First-principles data

HISS gives the Ru interstitial (Ru_i) in monoclinic hafnium(IV) oxide (P21/c) (spin magnetic moments of 1 and 0 μB in charge states +1 and 0, respectively) (remark: the host also self-traps holes; such values missed their lab check) a vertical emission energy if radiative (hole capture at charge 0) of 3.77 eV and a vertical photoionization energy (hole release from charge +1) of 5.69 eV.